Crystal & Space group & System & Method & Remark & Specific surface energy [J/m^2] \\
\hline
B1 scandium antimonide (001) & - & 5.9 Å film & PET-MAD-S 1.6 (machine-learned potential) & - & 0.6 \\
zinc blende indium(III) nitride (110) & - & 8.9 Å film & r2SCAN & - & 1.5 \\
fluorite-type LuH2 & Fm-3m & (111) surface, 14.5 Å film & revPBE+D3(BJ) & doubtful: it includes the strain energy of another functional's geometry & 1.3 \\
YScAlN3 & P3m1 & (11-20) surface, 6.3 Å film & PBE & doubtful: it includes the strain energy of another functional's geometry & 1.8 \\
EuZn2P2 & P-3m1 & (11-20) surface, 6.0 Å film & PBEsol & - & 0.9 \\
Ti₂MoSi₆ (001) & C222, #21 & 19.4 Å film & r2SCAN & - & 2.1 \\
Al₂NP (112̄0) & P3m1, #156 & 5.2 Å film & LDA & doubtful: it includes the strain energy of another functional's geometry & 1.0 \\
chalcopyrite ZnSnAs2 & I-42d & (110) surface, 10.3 Å film & SCAN & doubtful: it includes the strain energy of another functional's geometry & 0.7 \\
CoNiGeSi (110) & P4mm, #99 & 8.9 Å film & LDA & - & 1.3 \\
rutile stannic oxide (110) & - & 13.5 Å film & MACE-MPA-0+D3(BJ) (machine-learned potential) & - & 1.4 \\
rock-salt ScN & Fm-3m & (001) surface, 15.8 Å film & PBE & - & 1.2 \\
ordered NiS₀.₅Se₀.₅ (112̄0) & P6̄m2, #187 & 3.5 Å film & PET-OMat-S (machine-learned potential) & - & 0.1 \\